Simulation summary

At the DFT (PBEsol) level, the (100) surface of TiVO4 (I-4m2) (5.7 Å film) shows a net spin moment of 0.1 μB per atom. At the r2SCAN+D3(BJ) level, InGa3S4 (P3m1, #156) shows a calculated widest gap in the density of states around EF of 1.754 eV and a calculated energy separation between the highest filled and lowest empty states of 1.754 eV. At the PET-OMAD-S (machine-learned potential) level, the point defect v_Te^0 (next to 1 Mo and 2 Ti) in WTiMo2Te8 (Pmm2, #25) (24-atom cell, from the pure elements) (remark: doubtful: it includes the strain energy of another functional's geometry) shows an energy of formation of 2.2 eV. At the DFT (PBEsol) level, Ca2Y2CAs2 (P-6m2, #187) shows a lattice parameter a of 4.161 Å and a c lattice constant of 11.76 Å.